Calculated properties

| Compound | Space group | Theory | Remark | Result |
|---|---|---|---|---|
| ReMoVSe5Te | Cm, monoclinic | HSE06+D3 | doubtful: the k-points may have missed a band edge, or a crossing of bands | calculated direct gap Eg,dir 1.411 eV |
| MgErCu2 | Fm-3m, cubic | PBEsol | not the ground state | volume per atom 17.7 Å³ per atom |